Simulation summary

rev-vdW-DF2 run on H₂ dissociation (H₂* → 2 H*) on Rh(111) with 3.0 preadsorbed PF₃ per nm², surface cell area 1.01 nm² (remark: this method missed its lab check on clean surfaces' barriers) finished: reverse Ea relative to isolated adsorbed products = 0.57 eV, TS energy vs. gas-phase reactant = -0.45 eV, ΔΔE_TS (covered − clean, each vs. gas phase) = 0.00 eV
r2SCAN+rVV10//rev-vdW-DF2 run on reaction Mo((CH3)3CN)2(N(CH3)2)2* → Mo((CH3)3CN)(N(CH3)2)2* + (CH3)3CN* on Mo(110) precovered with 9.1 O per nm², surface cell area 1.75 nm² (remark: the same calculation in rev-vdW-DF2 missed its lab check on clean surfaces' barriers) finished: reverse Ea relative to isolated adsorbed products = 2.79 eV, TS energy vs. gas-phase reactant = -3.17 eV
rev-vdW-DF2 run on CO₂* → CO* + O* on Si-terminated tetragonal MoSi₂(112) with 12.1 O/nm² preadsorbed, surface cell area 1.24 nm² (remark: this method missed its lab check on clean surfaces' barriers; the surface itself rearranges; the layer rearranges into a higher form than its reference, and a lower one may exist; the layer has a lower arrangement that the search missed; the barrier may be too high, as the path starts above the reactants' lowest state; may include a further rebuilding of the surface) finished: reverse Ea relative to isolated adsorbed products = 1.56 eV
rev-vdW-DF2 run on reaction HF* → F* + H* on Al-terminated θ-CuAl2(001) precovered with 10.9 F per nm², surface cell area 1.46 nm² (remark: this method missed its lab check on clean surfaces' barriers; the surface itself rearranges; the layer has a lower arrangement that the search missed; the barrier may be too high, as the path starts above the reactants' lowest state; counts from the reactant's rearranged layer; the top may be too high, as its layer is in a higher form than the reactant's; the search may have missed a lower arrangement of the layer; may include a further rebuilding of the surface; the saddle is mainly another motion than the bond's breaking) finished: reverse Ea relative to isolated adsorbed products = 2.81 eV
RPBE//rev-vdW-DF2 run on the reaction N2* → 2 N* on Ru(0001) precovered with 11.8 O per nm², 1.02 nm² cell finished: reverse Ea relative to isolated adsorbed products = 2.65 eV, TS energy vs. gas-phase reactant = 3.70 eV, ΔΔE_TS (covered − clean, each vs. gas phase) = 2.18 eV
rev-vdW-DF2 run on the reaction CCH2CH2CCCH2CHC* → CCH2CH2C* + CCH2CHC* on Ir(211) precovered with 3.7 O per nm², 1.09 nm² cell (remark: this method missed its lab check on clean surfaces' barriers) finished: reverse Ea relative to isolated adsorbed products = 1.44 eV, ΔΔE_TS (covered − clean, each vs. gas phase) = 1.08 eV